DFT results

Calculations on fluorine replacing one silicon atom in the outermost layer of the (0001) surface of Ti5Si3 terminated by silicon and titanium (F relaxes off the site) with RPBE on rescaled rev-vdW-DF2 geometries (remark: the same calculation in rev-vdW-DF2 missed its lab check on pure metals; metastable, as the impurity lies over 1 eV lower away from the site; reference state: run without spin, though it may be magnetic) yield an energy change on moving the impurity to this site from an equivalent site 5.1 Å below the surface of -2.28 eV.
Calculations on tetragonal (P42/nmc) ZrO2 with Al on 6.25% of the cation sites and F on 3.12% of the anion sites (stress-free, one quasi-random Zr30Al2O62F2 cell) with HSE06 hybrid DFT (remark: not checked against measurements) yield a mean electronic dielectric constant of 4.57.
Calculations on the gas-phase dissociative electron attachment e⁻ + nPrSH → CH3CH2CH2S + H⁻ (parent molecule: 1-propanethiol) with PBE0-D3(BJ)//ωB97X-D3(BJ) (remark: not checked against measurements) yield a thermodynamic threshold energy at 0 K of 2.96 eV.
Calculations on Pca2₁ HfO2 with Ga on 12.5% and Ta on 12.5% of the cation sites (stress-free, one quasi-random Hf24Ga4Ta4O64 cell, single domain, axis 1 the long one and 3 along the polarization as counted from fluorite) with DFT-LDA (remark: not checked against measurements; uncertain, as one strain is very soft; functionals disagree widely) yield a piezoelectric modulus d33 of -2.2 pm/V.
With HSE06-D3(BJ)//r2SCAN+rVV10 with a ωB97M-V cluster correction, we obtain for the etch step (*N)2(*NH)Si(SH) + H2O(g) → (*N)2Si(OH)(SH)···*NH2 (H2O adding across the Si-N back bond (to *NH)) on β-Si3N4(0001) with 6.0 NH2 and 6.0 NH per nm² (1.50 nm² cell) (remark: r2SCAN+rVV10 missed its lab check on barriers) an intrinsic activation barrier (referenced to the adsorbed reactants) of 1.96 eV, a TS energy relative to isolated reactants of 1.56 eV and an Ea,rev of 0.78 eV.
Calculations on gaseous TaCl2(OH) (name: dichloro(hydroxo)tantalum) with r2SCAN-D4//ωB97X-D3(BJ) (remark: not checked against measurements; a ground state's spin is unsure) yield a vertical ionization energy of 7.16 eV, an IP_ad of 7.06 eV, an E(neutral) − E(anion) with both at the neutral equilibrium geometry of 0.51 eV and an adiabatic EA of 0.87 eV.
With rev-vdW-DF2, we obtain for the conversion of surface-bound SiI2N(C(CH3)(NCH(CH3)2))(CH(CH3)2) to surface-bound SiIN(C(CH3)(NCH(CH3)2))(CH(CH3)2) plus one iodine adatom on the nickel/silicon-terminated (111) face of NiSi (remark: the saddle has no imaginary mode on a rigid slab; close to its periodic image, so may depend on the cell's size) a Si-I separation at the saddle point for the dissociating bond of 3.75 angstrom, a q_ads(TS), net Bader charge of -0.54 e and a ΔE_ZPE‡ for the forward reaction of -0.01 eV.
Calculations on fluorine incorporated in place of oxygen in the amorphous In2O3 network (at an O site originally bonded to In at 2.10 Å, In at 2.18 Å, In at 2.21 Å, In at 2.22 Å) with HSE06 hybrid DFT (remark: a learned potential made the glass; not checked against measurements; one site in one model) yield a ΔE for filling V_O with ½F2 (q = +2 → +1, EF = E_CBM, negative if favorable) of -3.10 eV.